When a sheet of ZrSnS2Te2 [Pm] (1 layer) is calculated with r²SCAN+D3(BJ) (remark: doubtful), the work function is 5.6 eV.

We ran LDA on a neutral Al-on-Cu antisite defect in orthorhombic Al₆CuPt₂ [Immm, #71] (36-atom supercell, referenced to the pure elements) (remark: doubtful: it includes the strain energy of another functional's geometry) and found that its defect formation energy is 0.6 eV.

When a Cd dopant on a Sr site in scheelite-type strontium molybdate (1 of 4 replaced) is calculated with evGW0@r²SCAN, the calculated widest gap near the Fermi level is 5.502 eV and the calculated gap between filled and empty levels is 5.502 eV.

When a film with its surfaces parallel to the (001) planes of Al₄NiSc₂Si₂ (ca. 9 Å thick, in the ordered crystal's own setting, outermost Sc sites occupied by Hf) is calculated with GGA-PBEsol, the work function is 3.6 eV.

When Hf substituting for Ca in CaAg2 [Imma] (1 in 8) is calculated with r²SCAN (remark: doubtful), the substitution energy is 2.1 eV.

We ran r²SCAN on an Au dopant on a Ge site in cubic indium germanate (In₂Ge₂O₇) [Fd3̄m, #227] (1 of 8 replaced) and found that its net spin moment of the cell is 1 μB and its largest spin moment on one atom is 0.354 μB.

We ran B3LYP on monoclinic ordered Na₀.₅Li₀.₅N₃ [P2/m, #10] (remark: doubtful: it includes the strain energy of another functional's geometry) and found that its energy of mixing from LiN3 and NaN3 in the C2/m structure is 13.21 meV/atom.

When a neutral Pt vacancy (site 2 of 5) in Pt5Se7Te3 [P3m1] (45-atom cell, from the pure elements) is calculated with SevenNet-l3i5 (machine-learned potential) (remark: doubtful: it includes the strain energy of another functional's geometry), the defect formation energy is 1.5 eV.